Q: What does DFT (r2SCAN) give for Hf2O (P-3m1)?
A: The mean atomic volume is 15.2 Å3/atom.

Task: estimate the hybrid DFT (HSE06) result for NbWB4 (R3m) (superlattice with 1/1 periodicity).
Answer: density of states within about 0.4 eV of the Fermi energy 0.197 states/eV per atom